Simulation summary

With r2SCAN meta-GGA, we obtain for the Mössbauer signal from 197Au nuclei in intermetallic VMoAu in C2/m a quadrupole splitting ΔEQ of Au of -1.38 mm/s, an electric field gradient Vzz at Au of -11.6 ×10²¹ V/m² and an asymmetry parameter of the electric field gradient at Au of 0.87.
Calculations on the Mössbauer signal from 193Ir nuclei in intermetallic La3MgIr2 in Ibam with r2SCAN meta-GGA yield a quadrupole splitting ΔEQ of Ir of -3.70 mm/s, an electric field gradient Vzz at Ir of -21.8 ×10²¹ V/m² and an asymmetry parameter of the electric field gradient at Ir of 0.79.
With r2SCAN meta-GGA, we obtain for the Mössbauer signal from 197Au nuclei in intermetallic Hf3Au2In3 in P-62m a quadrupole splitting ΔEQ of Au of 0.19 mm/s, an electric field gradient Vzz at Au of 1.79 ×10²¹ V/m² and an asymmetry parameter of the electric field gradient at Au of 0.00.
Calculations on the Mössbauer signal from 193Ir nuclei in intermetallic Hf3Co2Ir in Cmmm with r2SCAN meta-GGA yield a quadrupole splitting ΔEQ of Ir of 2.65 mm/s, an electric field gradient Vzz at Ir of 17.0 ×10²¹ V/m² and an asymmetry parameter of the electric field gradient at Ir of 0.20.
Calculations on the Mössbauer signal from 193Ir nuclei in intermetallic Ca2CoIr3 in R-3m with r2SCAN meta-GGA yield a quadrupole splitting ΔEQ of Ir of -3.28 mm/s, an electric field gradient Vzz at Ir of -20.4 ×10²¹ V/m² and an asymmetry parameter of the electric field gradient at Ir of 0.52.
Calculations on the Mössbauer signal from 197Au nuclei in yttrium copper gold oxide (Y2CuAuO4) in P-6m2 with r2SCAN meta-GGA yield a quadrupole splitting ΔEQ of Au of -3.89 mm/s, an electric field gradient Vzz at Au of -36.7 ×10²¹ V/m² and an asymmetry parameter of the electric field gradient at Au of 0.00.
With r2SCAN+rVV10, we obtain for the Mössbauer signal from 197Au nuclei in potassium gold hafnium telluride (KAuHfTe3) in P2_1/m a quadrupole splitting ΔEQ of Au of 0.55 mm/s, an electric field gradient Vzz at Au of 4.88 ×10²¹ V/m² and an asymmetry parameter of the electric field gradient at Au of 0.65.
Calculations on the Mössbauer signal from 197Au nuclei in intermetallic Ca4Mg3Au in P4/mmm with r2SCAN meta-GGA yield a quadrupole splitting ΔEQ of Au of -0.51 mm/s, an electric field gradient Vzz at Au of -4.79 ×10²¹ V/m² and an asymmetry parameter of the electric field gradient at Au of 0.00.
With r2SCAN meta-GGA, we obtain for the 193Ir Mössbauer spectrum of YIrB4 in Pbam a quadrupole splitting ΔEQ of Ir of 0.23 mm/s, an electric field gradient Vzz at Ir of 1.45 ×10²¹ V/m² and an asymmetry parameter of the electric field gradient at Ir of 0.53.
Calculations on the Mössbauer signal from 197Au nuclei in gold tin telluride (AuSn3Te2) in I4/mmm with r2SCAN+rVV10 yield a quadrupole splitting ΔEQ of Au of -1.26 mm/s, an electric field gradient Vzz at Au of -11.9 ×10²¹ V/m² and an asymmetry parameter of the electric field gradient at Au of 0.00.
Calculations on the Mössbauer signal from 197Au nuclei in intermetallic Y3Ru2Au in P4/mmm with r2SCAN meta-GGA yield a quadrupole splitting ΔEQ of Au of -1.61 mm/s, an electric field gradient Vzz at Au of -15.2 ×10²¹ V/m² and an asymmetry parameter of the electric field gradient at Au of 0.00.
With r2SCAN meta-GGA, we obtain for the Mössbauer signal from 193Ir nuclei in intermetallic Y2RuIrZn in Imm2 a quadrupole splitting ΔEQ of Ir of -4.47 mm/s, an electric field gradient Vzz at Ir of -27.6 ×10²¹ V/m² and an asymmetry parameter of the electric field gradient at Ir of 0.54.
With r2SCAN meta-GGA, we obtain for the Mössbauer signal from 193Ir nuclei in intermetallic Zr11Ir4Zn9 in Cmmm a quadrupole splitting ΔEQ of Ir of 5.58 mm/s, an electric field gradient Vzz at Ir of 34.1 ×10²¹ V/m² and an asymmetry parameter of the electric field gradient at Ir of 0.61.
Calculations on the Mössbauer signal from 197Au nuclei in CuAuSbTe in R-3m with r2SCAN meta-GGA yield a quadrupole splitting ΔEQ of Au of -0.02 mm/s.
With r2SCAN meta-GGA, we obtain for the Mössbauer signal from 197Au nuclei in intermetallic Ag4AuZn5 in P4/mmm a quadrupole splitting ΔEQ of Au of -0.25 mm/s, an electric field gradient Vzz at Au of -2.34 ×10²¹ V/m² and an asymmetry parameter of the electric field gradient at Au of 0.00.
With r2SCAN meta-GGA, we obtain for the 193Ir Mössbauer spectrum of K3IrF7 in Cm a quadrupole splitting ΔEQ of Ir of -6.31 mm/s, an electric field gradient Vzz at Ir of -40.8 ×10²¹ V/m² and an asymmetry parameter of the electric field gradient at Ir of 0.15.